DFT results

Compound & Space group & Case & observed & Method & Remark & Result \\
\hline
LiIn & Fd-3m & - & - & LAK & doubtful: it includes the strain energy of another functional's geometry & ΔH$_f$ -0.32 eV/atom \\
ZnSe & - & - & band gap = 2.7 eV (p-type) & HSE06@PBE & - & calculated band gap 2.11 eV \\
Sc$_3$InN$_4$ & Pm-3m & - & - & PBE & doubtful & ΔH$_f$ -1.29 eV/atom \\
Rh3Al & P-6m2 & on the lattice of Co3Al & - & PBEsol & - & average nearest-neighbor distance 2.401 Å; mean distance between the rhodium site and the 12 closest atoms 2.520 Å \\
Pb$_2$ZrTiO$_6$ & R3m & - & - & PBE & - & theoretical density 7.778 g cm⁻³; average nearest-neighbor distance 2.063 Å; lattice constant a 5.777 Å; lattice constant c 14.39 Å; d$_{min}$(Pb–any atom) 2.466 Å \\
RuNbO$_4$ & Cmmm & biaxial ε$_∥$ = +2.4%, (100) plane & - & PBEsol & - & magnetization M 0.12 μ_B/atom \\
Ba$_2$SrTi$_3$O$_9$ & P-3m1 & ε = -3% along [11-20], all other strain components zero & - & PBE & - & calculated band gap 1.69 eV \\
Pt$_5$RuGe$_2$Si & Pm & - & - & PBE & - & V/N 15.5 Å³/atom \\
FePtPdNi & Cmmm & - & - & EAM (force field) & - & lowest zone-center optical phonon frequency (negative if imaginary) 58.30 cm⁻¹ \\
B$_3$P$_2$Sb & Imm2 & - & - & PBE & - & V/N 13.7 Å³/atom \\
ZrNb2C3 & P-3m1 & - & - & LDA & - & electronic density of states near the Fermi level (within about 0.2 eV) 0.310 states/eV per atom \\
tetragonal DyNi12Tl3 & P4/mmm, no. 123 & - & - & PBE & - & lattice constant a 3.802 Å; lattice constant c 15.15 Å \\